Simulation summary

formula, system, method, remark, nuclear quadrupole coupling constant C_Q of ¹⁷O [MHz], quadrupole asymmetry parameter η
low-density amorphous structure of InGaZnO₄ at 5.53 grams per cubic centimetre, "O atom (bonded to 4 Zn; to 5 Zn without the defect; 3.59 Å from the defect) at an O vacancy holding one H (charge +1; as H on metal; the missing O was bonded to 1 In, 2 Ga and 1 Zn; nearest metals Ga at 1.7 Å, In at 2.5 Å, Ga at 2.6 Å, Zn at 2.7 Å and Ga at 3.4 Å)", r2SCAN, such values missed their lab check; a learned potential made the glass, 2.24, 0.83